r2SCAN+rVV10 on rev-vdW-DF2 geometries run on uncoated ZrN(100) substrate, ordered monolayer of the thiol C10H5F17S (R-SH → RS* + ½ H2, R = 1H,1H,2H,2H-perfluorodecyl), 3.82 molecules/nm², 2 per cell (remark: not checked against measurements) finished: reaction energy per molecule relative to the uncoated surface and gas-phase molecules (negative = favorable) = -2.80 eV, bare-surface work function Φ0 = 2.29 eV
r2SCAN+rVV10 on rev-vdW-DF2 geometries run on rutile TiO2, clean (110) surface, ordered monolayer of the thiol C12H23F3S (R-SH → RS* + H*, R = 12,12,12-trifluorododecyl, H* on a surface anion), 3.92 molecules/nm², 3 per cell (remark: not checked against measurements; sensitive to the slab's thickness; not every molecule is bonded to the surface; protons moved, so the layer isn't quite the equation's product) finished: reaction energy per molecule relative to the uncoated surface and gas-phase molecules (negative = favorable) = -1.73 eV
rev-vdW-DF2 run on rutile SnO2, clean (110) surface, ordered monolayer of the phosphonic acid C12H27O3P (R-PO(OH)2 → RPO3H* + H*, R = dodecyl, H* on a surface anion), 4.66 molecules/nm², 2 per cell (remark: not checked against measurements; sensitive to the slab's thickness; not every molecule is bonded to the surface) finished: reaction energy per molecule relative to the uncoated surface and gas-phase molecules (negative = favorable) = -3.45 eV, monolayer formation energy per unit area from the uncoated surface and the gas (negative if favourable) = -16.1 eV/nm²
optB88-vdW on rev-vdW-DF2 geometries run on uncoated AlN(10-10) substrate, ordered monolayer of the phosphonic acid C12H11O3P (R-PO(OH)2 → RPO3H* + H*, R = biphenyl-4-yl, H* on a surface anion), 3.24 molecules/nm², 1 per cell (remark: not checked against measurements; protons moved, so the layer isn't quite the equation's product) finished: reaction energy per molecule relative to the uncoated surface and gas-phase molecules (negative = favorable) = -7.59 eV